Within r2SCAN+U ΔSCF, tetragonal LiNaS (No. 129) is found to have a Stokes shift ΔS of Eu²⁺ of 0.23 eV and a Eu(II) 5d level depth ΔE below the host CB edge of 0.75 eV.